DFT-HSE06 gives strontium incorporated on the hafnium sublattice (SrHf) in ordered Hf0.5Zr0.5O2 in No. 7 (spin-polarized, total moment 2 μB at charge state +2 and 1 μB at charge state +1) (remark: the same atoms are lower as another defect; such values missed their lab check) an effective phonon energy (charge +2, along the +2/+1 configuration coordinate) of 28 meV, a relaxation energy (charge +1, from the geometry of charge +2) of 1.52 eV, a Huang Rhys factor (charge +1, from the geometry of charge +2) of 47 and an effective phonon energy (charge +1, along the +2/+1 configuration coordinate) of 28 meV.

binary-encounter-Bethe (BEB) theory on Hartree-Fock orbitals with an ωB97M-V threshold predicts that gaseous Me-amd (name: the neutral radical of the N,N'-dimethylacetamidinato ligand) (remark: not checked against measurements) has an electron-impact ionization rate coefficient (Maxwellian electrons, kT = 2 eV) of 3e-16 m³/s, an electron-impact ionization rate coefficient (Maxwellian electrons, kT = 3 eV) of 2.3e-15 m³/s and an electron-impact ionization rate coefficient (Maxwellian electrons, kT = 5 eV) of 1.6e-14 m³/s.

DFT-r2SCAN predicts that a defect pair of sulfur incorporated on the oxygen sublattice and magnesium incorporated on the hafnium sublattice (SO–MgHf) in monoclinic hafnia in No. 14 (q = +2, 3-fold coordinated O site, host O–Hf bond lengths 2.04–2.14 Å) (remark: such values missed their lab check) has an initial-state O 1s binding-energy shift from the perfect crystal (one atom 2.0 Å from the defect's centre) of 2.57 eV, an initial-state O 1s binding-energy shift from the perfect crystal (one atom 2.1 Å from the defect's centre) of 2.46 eV, an initial-state O 1s binding-energy shift from the perfect crystal (one atom 2.3 Å from the defect's centre) of -0.10 eV, an initial-state O 1s binding-energy shift from the perfect crystal (one atom 2.4 Å from the defect's centre) of -0.01 eV, an initial-state O 1s binding-energy shift from the perfect crystal (one atom 2.7 Å from the defect's centre, the lower in value of 2 sorts there) of 0.05 eV and an initial-state O 1s binding-energy shift from the perfect crystal (one atom 2.7 Å from the defect's centre, the higher in value of 2 sorts there) of 0.12 eV.

r2SCAN+rVV10//rev-vdW-DF2 gives adsorbed Al(CH3)3 on the aluminum-terminated (110) surface of Al3Ti already bearing 3.6 N(CH3)2 per square nanometer (periodic surface cell of 1.4 square nanometres) (remark: the same calculation in rev-vdW-DF2 missed its lab check on clean surfaces; an adsorbed state may be short-lived; it may split as it lands) an adsorption energy (negative if bound) of -0.55 eV.

DD-PBE0 on HSE06 geometries gives a defect pair of a substitutional sulfur impurity and a substitutional bismuth impurity (SSi–BiSi) in diamond cubic silicon in No. 227 (charge 0, spin 1/2, about Cs symmetry, nucleus: Si with 4 Si at 2.35 to 2.37 Å, 3.73 Å from the atom with the most spin, mean of 2 alike) (remark: probably depends on the cell's size) a net spin on the atom (in its Voronoi cell) of 0.015 electrons.

r2SCAN+rVV10//rev-vdW-DF2 predicts that RhO(CH2CHCH2)/Rh(100) (remark: the same calculation in rev-vdW-DF2 missed its lab check) has a formation energy (against Rh(s), CH4(g), H2O(g) and H2(g)) of 2.69 eV.

PBE0-D3(BJ)/SMD//B3LYP-D4 predicts that the aqueous cleavage of the Sn-O bond of Sn(OH)3-OGa(OH)2(H2O) (a cluster model of an oxide of In, Ga, Zn or Sn, such as IGZO or ITO) by acid hydrolysis with H3O⁺ (hydrolysis reaction, 3 additional explicit waters, etchant concentration 1 mol/L) (remark: this method missed its lab check; the change with temperature is unreliable; the metal has fewer neighbors than in many solids, so may react far more easily than its film; the metal may hold too few waters; ωB97M-V's barriers on metals are below measured ones; forms with a further bridge, which can be much lower, were left out) has a log10 of the Eyring rate per bond in s⁻¹ (80 °C, 1 mol/L of etchant) of 6.0 and a log10 of the Eyring rate per bond in s⁻¹ (160 °C, 1 mol/L of etchant) of 7.1.

transition-state theory on RPBE with r2SCAN+rVV10's prefactor predicts that Mn/Au(111) (single adatom, 3% biaxial tensile strain) (remark: not checked against measurements; only a scale, as the barrier is under 3 kT) has a rate per path of hopping in the easiest direction (25 °C) of 2.4e+11 s⁻¹, a rate per path of hopping in the easiest direction (100 °C) of 3.9e+11 s⁻¹, a rate per path of hopping in the easiest direction (250 °C) of 7.1e+11 s⁻¹ and a rate per path of hopping in the easiest direction (400 °C) of 9.8e+11 s⁻¹.

harmonic transition-state theory on rev-vdW-DF2 predicts that Ir(hfac)(CO)2* → Ir(hfac)(CO)* + CO* on Ir(111) at 15.5 Zn per nm² precoverage (1.61 nm² cell, hfac: hexafluoroacetylacetonate) (remark: this method missed its lab check on clean surfaces' barriers; may be too fast, as any rise to the separated fragments isn't counted) has a log10 of the forward rate constant in s⁻¹ (200 °C) of -0.5, a log10 of the forward rate constant in s⁻¹ (300 °C) of 1.9, a log10 of the forward rate constant in s⁻¹ (400 °C) of 3.5 and a log10 of the reaction probability per collision from the gas (300 °C) of -7.0.

B3LYP-D4/C-PCM gives the third transition state in the aqueous cleavage of the Si-O bond of SiF3-OHf(OH)3 (a cluster model of a silicate of Hf) by acid hydrolysis with H3O⁺ (3 further explicit waters, etchant at 1 mol/L, associative path; at this point: Si-O breaks) a Si-O distance (bond to the leaving group) of 2.543 Å and a magnitude of the imaginary frequency of 82 cm-1.

PBEsol ΔSCF on r2SCAN+rVV10 geometries gives a C atom (bonded to H, 2 C and Ru; one of 4 alike) of intact adsorbed (2,4-dimethylpentadienyl)(ethylcyclopentadienyl)ruthenium on bare W(110) (coverage 0.88 per nm²) (remark: not checked against measurements; partly dissociated, with a bond stretched by over 18%; a charge-transfer final state, so the main line may lie higher) a core-level C 1s binding-energy shift (relative to C bonded to H, 2 C and Ru in gaseous Ru(EtCp)(dmpd), a mean over 4 such atoms, after adding the adsorbate-free surface's work function) of -0.51 eV.

DFT-r2SCAN predicts that Br bound to a monovacancy in copper (Cu) in No. 225 (Br coordinated by 12 Cu) has a Bader charge of Br of -0.46 e and a Bader volume of Br of 17.2 Å³.

HSE06 on r2SCAN geometries gives an In atom (bonded to 5 O; to 6 O without the defect; 2.13 Å from the defect) at an O vacancy with one H 3.4 Å away (charge -1; as H on metal; the missing O was bonded to 1 In, 1 Ga and 2 Zn; the metals nearest to the vacant site are In at 1.4 Å, In at 2.1 Å, In at 2.1 Å, Zn at 3.0 Å and Ga at 3.4 Å) in amorphous In-Ga-Zn oxide (In:Ga:Zn = 4:2:3) (remark: such values missed their lab check, which had only other elements; a learned potential made the glass; metals trap two of the electrons, and in HSE06 such forms are almost never as stable as charge +1; the sign means little, as η is near 1) a quadrupole coupling C_Q of ¹¹⁵In of 267 MHz.

DFT (LDA) gives the Ruddlesden–Popper (RP) compound Ca4Zr3O10 ((001)-oriented film under -2% biaxial strain, space group P21/c, axes of the ideal Ruddlesden-Popper cell with a ≤ b, single domain, 0 K, constant strain) (remark: not checked against measurements; the Ruddlesden-Popper cell can't hold tilts that may lower it) a mean static permittivity of 32.2, a static permittivity normal to the film of 43.2, a static permittivity along a of 26.7, a static permittivity along b of 26.7 and a static permittivity along c of 43.1.

DFT-r2SCAN gives the F_O defect in a-In-Ga-O (In/Ga = 1/5) (on a threefold-coordinated O site with Ga neighbors at 1.84, 1.90 and 1.98 Å in the pristine host) (remark: a learned potential made the glass; not checked against measurements; one site in one model) a Fermi level, counted upwards from the conduction band minimum, at which the ion takes two electrons and parts into a neutral O vacancy and a distant ion (charge +1) of 0.63 eV.

PBEsol on r2SCAN geometries predicts that an additional rhenium atom in the amorphous TaC matrix (relaxed from the largest voids, site-averaged) (remark: the same calculation in r2SCAN missed its lab check; a learned potential made the glass; the glass settled further at some sites; other atoms move most in some hops; single hops understate the barrier to diffusion) has a barrier of the easiest single hop of 1.48 eV.

optB86b-vdW on r2SCAN geometries predicts that scandium diffusion by exchange with a vacancy in dinickel silicide (Ni2Si) in No. 62 (substitutional on the Ni site, paired with a Ni vacancy, b < a < c setting, chemical potentials limited by the elemental phases or spontaneous vacancy formation, competing compounds neglected) (remark: the same calculation in r2SCAN missed its lab check; diffusion in real samples may be far faster) has an activation energy of diffusion with equilibrium vacancies (Ni-rich) of 2.67 eV and an activation energy of diffusion with equilibrium vacancies (Si-rich) of 1.86 eV.

ωB97X-D3(BJ) predicts that the transition state for the oxidative addition reaction MoI4 + N2H4 → Mo(NH2)2I4 in the gas phase (singlet channel, step 1 out of 2) (remark: spin-contaminated) has a N-N distance (bond that the reaction breaks) of 1.43 Å, a N-N Mayer bond order (bond that the reaction breaks) of 1.06, a Mo-N distance (shorter bond that the reaction forms) of 2.23 Å, a Mo-N Mayer bond order (shorter bond that the reaction forms) of 0.50, a Mo-N distance (longer bond that the reaction forms) of 2.72 Å and a Mo-N Mayer bond order (longer bond that the reaction forms) of 0.12.

r2SCAN with HSE06 band edges predicts that cerium incorporated on the zinc sublattice (CeZn) in ordered Mg0.5Zn0.5O in No. 26 (alloy with an ordered atomic arrangement) (remark: less sure for a partly filled d or f shell; an unsure finite-size correction; the host's gap may be too narrow; not checked against measurements) has a transition level above valence band (+2/+1) of 2.09 eV and a transition level below conduction band (+2/+1) of 1.78 eV.

DFT-HSE06 predicts that a defect pair of a substitutional sulfur impurity and a substitutional beryllium impurity (SC–BeC) in cubic diamond (carbon) (charge -1, spin 1/2, about Cs symmetry, nucleus: C with 4 C at 1.53 to 1.56 Å, 2.48 Å from the atom with the most spin, mean of 2 alike) has an isotropic ¹³C hyperfine coupling a of 44.6 MHz, an axial ¹³C hyperfine coupling b (A∥ = a + 2b) of 0.70 MHz, a net spin on the atom (in its Voronoi cell) of 0.024 electrons, a net s spin on the atom (in its PAW sphere) of 0.005 electrons and a net p spin on the atom (in its PAW sphere) of 0.002 electrons.

HSE06 at r2SCAN's lattice predicts that a defect pair of a phosphorus antisite on the indium site and beryllium incorporated on the indium sublattice (PIn–BeIn) in ZB indium phosphide (charge 0, Cs symmetry, local vibrational mode: the 2nd highest of 13 found about its light atoms) (remark: further local modes may be missing) has a harmonic wavenumber (64-site cell, one k-point) of 460 cm-1.

harmonic transition-state theory on optB88-vdW//rev-vdW-DF2 predicts that the reaction C2* → 2 C* on Ru/Si-terminated CsCl-type RuSi(110) precovered with 12.3 Si per nm² (periodic surface cell of 0.97 square nanometres) (remark: the same calculation in rev-vdW-DF2 missed its lab check on clean surfaces' barriers; the surface itself rearranges; the saddle has no imaginary mode on a rigid slab) has a log10 of the forward rate constant in s⁻¹ (200 °C) of -0.4, a log10 of the forward rate constant in s⁻¹ (300 °C) of 2.0 and a log10 of the forward rate constant in s⁻¹ (400 °C) of 3.6.

DFT-r2SCAN gives a defect pair of an interstitial hydrogen atom and a tellurium vacancy (H_i–V_Te) in zinc-blende ZnTe (charge +1, C2v symmetry, local vibrational mode: the 3rd highest of 4 found about its light atoms, a bend or wag of H across its bonds to Zn and Zn) a share of the mode's kinetic energy (on the defect's H) of 0.99 and an angle of the motion from a ⟨110⟩ direction (for the defect's H) of 0 degrees.

ωB97M-V/SMD//B3LYP-D4 gives the wet-chemical oxidation of the Ge-Si bond of the SiGe model cluster Ge(OH)3-SiH3 by AcOOH with HF in water (3 additional explicit water molecules, 1 M preassociated etchant, stepwise oxidation) (remark: this method missed its lab check; ωB97M-V's barriers for Ge and SiGe are far above those from measured etch rates) a Gibbs energy barrier at 25 °C (largest rise from the reactants or any minimum reached first, even off the path) of 75.4 kJ/mol and a log10 of the Eyring rate per bond in s⁻¹ (25 °C, 1 mol/L of preassociated etchant) of -0.4.

transition-state theory with Eckart tunneling on PW6B95-D3(BJ)//ωB97X-D3(BJ) predicts that the gas-phase ligand exchange Pt(CH3)3Cp + Al(CH3)3 → Pt(CH3)4 + Al(CH3)2Cp (remark: not checked against measurements) has a log10 of the rate constant in cm³ molecule⁻¹ s⁻¹ (100 °C, high-pressure limit) of -25.8, a log10 of the rate constant in cm³ molecule⁻¹ s⁻¹ (200 °C, high-pressure limit) of -22.2, a log10 of the rate constant in cm³ molecule⁻¹ s⁻¹ (300 °C, high-pressure limit) of -20.4 and a log10 of the rate constant in cm³ molecule⁻¹ s⁻¹ (400 °C, high-pressure limit) of -19.5.

r2SCAN-D4//ωB97X-D3(BJ) gives the ligand redistribution SiCl2(CH2CH3)2(g) + Zn(C2H5)2(g) → SiCl(CH2CH3)3(g) + Zn(C2H5)Cl(g) (remark: not checked against measurements) a reaction enthalpy at 298 K of -66.0 kJ/mol.

BEEF-vdW on rev-vdW-DF2 geometries predicts that an ordered monolayer of the thiol C10H5F17S (R-SH → RS* + ½ H2, R = 1H,1H,2H,2H-perfluorodecyl) on bare Ni(111) surface (areal density 3.21 nm⁻², 1-molecule supercell) (remark: not checked against measurements) has a reaction energy per molecule (from the uncoated surface and the gas, negative if favourable) of -2.12 eV and a work function of the uncoated surface of 5.28 eV.

DFT-PBEsol gives an ordered alloy with Zr on 1 of 16 Mo sites in Mo in Im-3m (neutral Mo15Zr cell of symmetry Pm-3m, in tension along [100], other stresses relaxed) (remark: not checked against measurements; earlier instabilities weren't tested) an ideal tensile strength (first peak of the true stress) of 27.7 GPa, an engineering tensile strain at the peak stress of 12.5 % and a change in the ideal tensile strength from the pure host's of -8.0 %.

r2SCAN+rVV10 gives the 6-cation-layer unsupported (101) slab of anatase TiO2 (space group I41/amd) (p(2×1), clean surfaces, 2 La on Ti sites plus 1 O vacancy per 39 Å², dopants one cation layer below the surface) (remark: not checked against measurements) a solution energy (taking up hexagonal La2O3 and giving off rutile TiO2) of 0.439 eV per La and a change on doping in the vacuum-level step (face near the dopants minus far face) of -0.33 eV.

DFT-r2SCAN predicts that an O atom (bonded to 2 In and 1 Ga; 3.48 Å from the defect) at interstitial H (charge -1; as H on metal; nearest metals Zn at 1.6 Å, Zn at 1.8 Å, Zn at 2.9 Å, In at 3.3 Å and Ga at 3.5 Å) in amorphous oxide with a metal composition of In:Ga:Zn = 1:2:1 (remark: not checked against measurements; a learned potential made the glass; usually not the lowest form at this charge; includes a lasting rearrangement of the glass; without the cell's charged background, about 0.2 eV higher per unit of positive charge; with the core hole its sign may differ) has an initial-state O 1s binding-energy shift (relative to its element's mean in the defect-free film) of -0.69 eV and an initial-state O 1s binding-energy shift (relative to the same atom without the defect) of 0.17 eV.

DLPNO-CCSD(T)/CBS//B3LYP-D4 plus ωB97M-V/SMD solvation gives hydrolysis of the Si–N bond in the SiCN cluster model SiF3-N(CH3)SiH3 by H2O in aqueous solution (+3 explicit H2O, pure H2O, associative) (remark: this method missed its lab check; the change with temperature is unreliable; ωB97M-V's Si-N barriers are far below those from measured etch rates) a log10 of the Eyring rate per bond in s⁻¹ (80 °C, in pure water) of 3.3 and a log10 of the Eyring rate per bond in s⁻¹ (160 °C, in pure water) of 3.5.

r2SCAN+rVV10 gives the band of the skeletal bend at SiH2 bonded to N and O (mixed with the skeletal bend at C bonded to three C and N; rock of CH3 bonded to C; one mode per cell) at the reacting site before the step O-SiH2(NHtBu)* + H2O → O-SiH2(OH)* + tBuNH2 (earlier: SiH2(NHtBu)2 binds at O-H and loses NHtBu as tBuNH2) on amorphous InGaZnO4 with 6.9 OH per nm² (1.2 nm² cell) (remark: not checked against measurements; one small patch, and a learned potential made the glass) an infrared intensity (per cell, field normal to the surface) of 1.5 km/mol.